Simulation summary

Compound  Symmetry  Case  Theory  Theoretical direct gap Eg,dir [eV]
LiBSiO4  I-4  +0.8% biaxial strain in the (001) plane  GGA-PBEsol  6.901